interfacial Y_Ti in TiSi(001)/Si(111), 1.95×10¹⁴ cm⁻² | HSE06 (remark: an idealized interface; the same calculation in r2SCAN failed its lab check) | n-type Schottky barrier ΦBn: 0.45 eV | ΦBp: 0.70 eV
film of Pt2Si (112) on Cu3NbSe4 (110) | r2SCAN+rVV10 with HSE06 band edges (remark: this method failed a lab check: a barrier's change between two metals on one substrate) | n-type Schottky barrier height: 1.14 eV | p-type Schottky barrier height: 1.01 eV
Pd(001) contact on GaAs(001) with Ga replaced by Sn at the interface, 1.56×10¹⁴ cm⁻² | r2SCAN (remark: the reference site may not be converged; a lone dopant may differ; an idealized interface; this method failed its lab check on Si and Ge) | segregation energy E_seg from the GaAs interior: -1.32 eV
TiCu on top of Ge (111) | r2SCAN with HSE06 band edges (remark: this method failed its lab check) | n-type Schottky barrier height: 0.48 eV | p-type Schottky barrier height: 0.18 eV
crystalline Ti3HfN4–amorphous HfSiO4 interface, with 7 O/nm² at the interface | r2SCAN (remark: a learned potential made the glass) | metal work function after separation from the dielectric: 5.273 eV
interstitial F atom at the Si0.75Ge0.25-on-Si(001) interface, 0.84×10¹⁴ cm⁻² | r2SCAN (remark: the alloy is an ordered stand-in) | E_seg (from bulk Si): -0.03 eV | segregation energy E_seg from the Si0.75Ge0.25 interior: 0.01 eV
1L PtSe2 on a Sn (101) electrode | r2SCAN+rVV10 | unrelaxed interfacial cleavage energy: 0.505 J/m² | monolayer–substrate separation: 2.74 Å | work function Φ of the contact: 4.300 eV | VL shift on addition of the two-dimensional layer: 0.524 eV
P-6m2 ZrTe(11-20) on C2221 Y3TaO7(110) | r2SCAN+rVV10 | shortest nearest-neighbour distance across the interface: 2.03 Å | interfacial dipole: 1.26 eV